Computed values

Compound	Symmetry	System	Theory	Remark	Result
ZnCuAs	P63mc	-	r2SCAN meta-GGA	-	density of states within about 0.2 eV of the Fermi energy 0.054 states/eV per atom
NbLaBa2O6	C2/m	+1% uniaxial strain along [010]	vdW-DF-C09	-	E(ε) − E(0) 0.722 meV atom⁻¹; longitudinal stress in uniaxial tension (+) or compression (−) 1.436 GPa
IrKS2	R-3m	-	MS-B86bl	-	ΔH_f -0.3 eV atom⁻¹
CoNi3Pd2	P3m1	-	HSEsol	-	density of states within about 0.2 eV of the Fermi energy 0.417 states/eV per atom; spin polarization ratio near the Fermi energy -40.28 %; maximum site-projected spin moment 2.008 Bohr magnetons
ZnAg2Cl4	I-4	-	r2SCAN meta-GGA	-	unit-cell parameter a 5.713 Å; lattice parameter c 10.96 Å; theoretical density 3.924 g/cm³; nearest-neighbor distance averaged over all atoms 2.367 Å; Ag–neighbour distance averaged over the 4 closest atoms 2.598 Å
SnPb3F4Br4	Cm	+1.6% uniaxial strain along [010]	GW (G0W0@r2SCAN)	-	theoretical smallest valence-to-conduction band gap at the same k-point 3.738 eV
HgZrTe2	R-3m	on the lattice of ZrHgSe2	DFT-LDA	-	theoretical energy band gap 0.0 eV
TaSr2NO3	Cmcm	-	HSE06 hybrid DFT	-	theoretical energy band gap 2.0 eV
Al3AgAs2Te2	P-4m2	-	PET-MAD-S 1.6 (machine-learned potential)	-	ΔH_f -0.5 eV atom⁻¹
ordered Cd0.25Zn0.75Se0.25Te0.75	Amm2	-	HSE06 hybrid DFT	-	electron effective mass m* 0.12 mₑ
ThBaRb2Te4	P2/m	-	DFT (PBEsol)	-	lowest zone-center optical phonon frequency (negative if imaginary) 39.11 cm^-1; one-third of the trace of the high-frequency dielectric tensor 5.857; zero-frequency electronic refractive index (directional average) 2.420
SnWS2Se2	P-6m2	-	HSE06 hybrid DFT	-	theoretical smallest valence-to-conduction band gap at the same k-point 1.503 eV; hole effective mass (harmonic mean over directions) 0.819 mₑ
Al2CuRu	Cm	-	SevenNet-0 (machine-learned potential)	doubtful: it relaxed to a cell whose proportions differ from the given one's by over 8%	lowest zone-center optical phonon frequency (negative if imaginary) 120.0 cm^-1
Pt8Ta3Hf	Immm	-	DFT (PBEsol)	doubtful: the cell and its end members may not have kept one structure	energy relative to the composition-weighted average of HfPt2 and TaPt2 in their I4/mmm forms -12.71 meV atom⁻¹
SnTlScBr6	P312	-	DFT-LDA	doubtful: it includes the strain energy of another functional's geometry	ΔH_f -1.4 eV atom⁻¹
CdBa2F6	Immm	-	DFT (PBEsol)	doubtful	hole effective mass (harmonic mean over directions) 4.543 mₑ
TiCu4Te4	I-42m	-	r2SCAN meta-GGA	-	electron effective mass m* 0.81 mₑ
ZrGe2O6	P-31m	-	revPBE0	-	theoretical smallest valence-to-conduction band gap at the same k-point 6.318 eV
ZrHfCSe	P-6m2	-	r2SCAN meta-GGA	-	density of states within about 0.2 eV of the Fermi energy 0.180 states/eV per atom
Sn2Si5Ge	Pm	-	HSE06 hybrid DFT	-	ΔH_f 0.1 eV atom⁻¹
Sn2Ge2RuP4	P1	-	HSE06 hybrid DFT	-	theoretical energy band gap 1.4 eV
SrIn2Se4	I422	-	optB88-vdW	-	elastic Debye temperature θ_D 194.6 K
Al5Cd	P-1	-	MACE-MPA-0 (machine-learned potential)	doubtful	volume 18 Å3/atom
rutile-type ruthenium dioxide	-	-0.75% biaxial strain in the (001) plane	r2SCAN meta-GGA	-	density of states within about 0.2 eV of the Fermi energy 0.494 states/eV per atom; E(ε) − E(0) 1.644 meV atom⁻¹; average of the two in-plane principal stresses (tension taken as positive) -3.443 GPa
YRu2SiP	I4mm	-	TM	-	ΔH_f -1.1 eV atom⁻¹
ordered Mg0.5Zn3.5SO3	P3m1	-	r2SCAN meta-GGA	-	volume 14 Å3/atom
AlInS3	R3m	+0.75% biaxial strain in the (0001) plane	vdW-DF2	-	volume 25 Å3/atom
VMgAsO2F8	Cm	on the lattice of MgNbVO2F8	HSE06+D3(BJ)	without LO-TO splitting	highest-frequency Γ mode without LO–TO splitting 1180 cm^-1
D019 MoRh3	P63/mmc	-	r2SCAN meta-GGA	without LO-TO splitting	highest-frequency Γ mode without LO–TO splitting 239 cm^-1
GaAl2N3	P4/nmm	-	r2SCAN meta-GGA	-	lowest zone-center optical phonon frequency (negative if imaginary) 152.7 cm^-1; orientation-averaged phonon thermal conductivity at 300 K 22.09 W/m·K; lattice thermal conductivity perpendicular to the c axis at 300 K 25.15 W/m·K; c-axis κ_lat at 300 K 15.98 W/m·K; direction-averaged lattice contribution to the thermal conductivity at 300 K with every element isotopically pure 22.21 W/m·K
Al3N2P	P3m1	+4.5% shear strain between [0001] and [11-20]	SevenNet-0 (machine-learned potential)	without LO-TO splitting	highest-frequency Γ mode without LO–TO splitting 718 cm^-1
CdPbTe2	Pmc21	-	DFT-LDA	-	hole effective mass (harmonic mean over directions) 0.423 mₑ